Computed values

Q: What does r²SCAN give for the (211) facet of Rb₂Pd (Fm3̄m)?
A: The surface formation energy is 0.23 J m⁻².

Q: What does r2SCAN+rVV10 give for the (010) facet of Cs₆AuCd (Amm2)?
A: The surface formation energy is 0.11 J m⁻².

Task: estimate the r2SCAN+rVV10 result for the (001) facet of β-TeO₂.
Answer: surface formation energy 0.23 J m⁻²

Q: What does r²SCAN give for the (001) facet of Zr₂Se₂S (Fddd)?
A: The surface formation energy is 0.52 J m⁻².

Q: What does r²SCAN give for the (110) facet of CuB₃SeS₃ (C2/m)?
A: The surface formation energy is 0.43 J m⁻².

Q: What does r2SCAN+rVV10 give for the (100) facet of Cd₂GaSbS₂ (Cmc2₁)?
A: The surface formation energy is 0.52 J m⁻².

Task: estimate the r²SCAN result for the (101) facet of CuMn₃N₄ (I4/mmm).
Answer: surface formation energy 1.23 J m⁻²

Q: What does r²SCAN give for the (171) facet of LaGaO (Cmcm)?
A: The surface formation energy is 0.81 J m⁻².

Task: estimate the r²SCAN result for the (110) surface of Ga4Al2P4S3 (Pmn21).
Answer: surface formation energy 0.77 J m⁻²

Task: estimate the r²SCAN result for the (103) surface of MoSi2 (Pnma).
Answer: surface formation energy 2.42 J m⁻²

Q: What does r²SCAN give for the (010) facet of V₂Ni₂Ga₂Ge₇ (Imm2) (non-spin-polarized)?
A: The surface formation energy is 1.24 J m⁻².

Task: estimate the r2SCAN+rVV10 result for the (011) facet of K₅InSe₄ (P2₁/m).
Answer: surface formation energy 0.30 J m⁻²